According to r2SCAN meta-GGA, an O atom (bonded to 1 In and 2 Ga; 2.02 Å from the defect) at an O vacancy (charge +2; the missing O was bonded to 1 In, 2 Ga and 1 Zn; nearest metals Ga at 2.2 Å, Ga at 2.2 Å, In at 2.3 Å, Zn at 2.7 Å and In at 3.3 Å) in amorphous InGaZnO4 (remark: such values missed their lab check; a learned potential made the glass) has a NQCC C_Q for ¹⁷O of 4.61 MHz and an asymmetry parameter of the nuclear quadrupole interaction of 0.50.